## Mn2SnSiO6 (I-42d)
r2SCAN+U+rVV10 results
formation energy: -2.3 eV per atom